r2SCAN gives tetragonal AgNiF3 (I4/mcm) a maximum local moment m_max of 1.69 μB, a magnetization of 0.00 T and an energy change from FM to the most stable non-FM ordering of -86 meV per magnetic atom.
r2SCAN+rVV10 predicts that orthorhombic BiOF (Pnma) has a mass per unit volume of 9.49 g/cm^3, a formation energy with respect to competing phases of 14 meV per atom and an E_coh per atom of 4.09 eV per atom. Measurements on BiOF (E0_1 type, P4/nmm) find a density of 9.1 g/cm³.
PBE gives rhombohedral BeHfO3 (R-3c) a computed E_g^dir of 4.95 eV.
r2SCAN predicts that BaMnNiP2 (P4/nmm) has a mass per unit volume of 5.24 g/cm^3, a formation energy with respect to competing phases of 8 meV per atom, an E_coh per atom of 4.30 eV per atom and an electronic DOS g(E_F) of 0.40 per eV per atom.